Formula & Symmetry & Case & Method & Remark & ⁶⁹Ga nuclear quadrupole coupling eQV_zz/h [MHz] & net unpaired spin inside the atomic Voronoi polyhedron [electrons] \\
\hline
β-Ga$_2$O$_3$ & - & defect pair of titanium substituting for gallium and calcium substituting for gallium, charge +1, spin 1/2, on the Ga site with 6 O at a mean 2.00 Å and the Ga site with 6 O at a mean 2.00 Å, about C1 symmetry, nucleus: Ga with 4 O at 1.80 to 1.91 Å, 1.91 Å from the atom with the most spin & PBEsol on HSE06 geometries & - & 28.3 & -0.003 \\
wurtzite GaN & P63mc & As on N's site next to F on N's site, charge +1, spin 1/2, about C1 symmetry, nucleus: Ga with 4 N at 1.93 to 1.95 Å, 5.1 Å from the atom with the most spin & PBEsol on HSE06 geometries & this charge is never the stable one & -5.43 & 0.008 \\